Calculated properties

amorphous SiO₂ after drying, with exposed, strained Si and a free OH coverage of 1.4 per nm², reaction GeCl4 → GeCl3* + Cl*, A = 1.45 nm², P = 10 Pa; transition-state theory on ωB97M-V//r2SCAN+rVV10 (remark: r2SCAN+rVV10 missed its lab check on sticking probabilities; one patch of a glass that a learned potential made; the product can fall back, so it assumes a further step that takes 1 s; the slab has a lower form; with estimated vibrations); common logarithm of the net per-site reaction rate in s⁻¹ at 150 °C, competition from other reactions ignored -1.7; common logarithm of the net per-site reaction rate in s⁻¹ at 250 °C, competition from other reactions ignored -3.8; common logarithm of the net per-site reaction rate in s⁻¹ at 350 °C, competition from other reactions ignored -5.2; common logarithm of the net per-site reaction rate in s⁻¹ at 450 °C, competition from other reactions ignored -6.2
bare Ru(0001), reaction CoCp(CO)2 → Co(C5H5)(CO)* + CO* (CoCp(CO)2 = dicarbonyl(cyclopentadienyl)cobalt) at a full inhibitor layer of (dimethylamino)trimethylsilane (bound by SiMe3(NMe2) → SiC5H14N* + ½ H2; 1.9 per nm²), less one molecule per cell,, 1.57 nm² cell, gas at 10 Pa; transition-state theory on optB88-vdW//r2SCAN+rVV10 (remark: not checked against measurements; its electronic state is in doubt; with estimated vibrations); common logarithm of the net per-site reaction rate in s⁻¹ at 150 °C, competition from other reactions ignored 4.3; common logarithm of the net per-site reaction rate in s⁻¹ at 250 °C, competition from other reactions ignored 4.2; common logarithm of the net per-site reaction rate in s⁻¹ at 350 °C, competition from other reactions ignored 4.2
amorphous Si₃N₄ surface with 4.3 NH₂ nm⁻² and 4.3 NH nm⁻², reaction N-H* + MoCl5 → N-MoCl4* + HCl at a full inhibitor layer of pivalic acid (bound by tBuCOOH + NH2* → C5H9O2* + NH3; 3.4 per nm²), A = 1.16 nm², P = 10 Pa; transition-state theory on r2SCAN+rVV10 (remark: not checked against measurements; from a constrained structure, not a true saddle; its edge-sharing tetrahedra may be unusually reactive; one patch of a glass that a learned potential made; the final products' energy is unknown; the slab has a lower form; with estimated vibrations); common logarithm of the net per-site reaction rate in s⁻¹ at 250 °C, competition from other reactions ignored -52.2; common logarithm of the net per-site reaction rate in s⁻¹ at 400 °C, competition from other reactions ignored -41.0; common logarithm of the net per-site reaction rate in s⁻¹ at 550 °C, competition from other reactions ignored -33.9